{"compound": "YPdCu", "space_group": "C2/m", "method": "r²SCAN", "resistivity × MFP, worst axis [×10⁻¹⁶ Ω m²]": 17.8}
{"compound": "Y₆CuTe₂", "space_group": "P-62m", "method": "r2SCAN+rVV10", "resistivity × MFP, worst axis [×10⁻¹⁶ Ω m²]": 58.4, "transport spin polarisation [%]": 20}